Simulation summary

Crystal  Symmetry  System  Theory  Remark  Result  observed
Fe3Ni3Sb2As  No. 174  -  PET-OMat-S (machine-learned potential)  not the ground state  formation enthalpy 0.04 eV atom⁻¹  -
L1₁-ordered PtCu  -  biaxially strained by +3% in the (11-20) plane  HSE06  -  calculated bandgap energy 0.00 eV  -
InSbS4  No. 10  -  optPBE-vdW  -  formation enthalpy -0.38 eV atom⁻¹  -
Rb4ClBr3  No. 221  uniaxial [110] strain of +1.2%  PBEsol+D3(BJ)  -  ΔE vs. the undeformed cell 0.212 meV/atom; longitudinal stress in uniaxial tension (+) or compression (−) 0.151 GPa  -
CuScO2  No. 12  -  PBEsol  -  elastic stiffness coefficient c44 18.78 GPa; highest Gamma-point phonon wavenumber of the calculated cell 693.2 cm-1; Poisson's ratio (Voigt–Reuss–Hill average) 0.359; polycrystalline longitudinal sound velocity 6.738 km s⁻¹; polycrystalline transverse sound velocity 3.159 km s⁻¹; θ_D from the mean sound velocity 454.9 K  -
Hf2AlC MAX phase  No. 194  -  AM05  -  mean density of states in a window of roughly ±0.2 eV centred on E_F 0.279 states/eV per atom  -
CdAu2Al  P4/mmm  -  PET-OMat-S (machine-learned potential)  -  V/N 18.0 Å³ per atom  -
SrMg5  No. 191  -  PBEsol  without LO-TO splitting  highest phonon wavenumber at q = 0 (without LO–TO splitting) 285 cm-1  -
InGa3Sb2As2  No. 6  -  SG4  -  V/N 26.7 Å³ per atom  -
famatinite Cu3SbS4  -  uniaxial [100] strain of -1%  rev-vdW-DF2  -  calculated bandgap energy 0.00 eV  unstrained Cu3SbS4 (famatinite, I-42m): band gap = 0.74 eV (298 K)
YAsTe  No. 129  -  r²SCAN  -  mean density of states in a window of roughly ±0.2 eV centred on E_F 0.337 states/eV per atom  -
CaNi2Ge2  No. 139  -  LAK  -  V/N 17.0 Å³ per atom  -
In3GaAlN5  No. 160  -  B3LYP  -  calculated minimum direct energy gap 1.583 eV  -
Tl5Br3I2  No. 12  -  PBEsol  doubtful  hole effective mass m_h* harmonically averaged over directions 0.404 m0  -
YAlWO6  No. 149  -  HISS+SOC  -  calculated minimum direct energy gap 5.477 eV  -
YNi4Si  No. 65  -  r²SCAN  -  V/N 13.3 Å³ per atom  -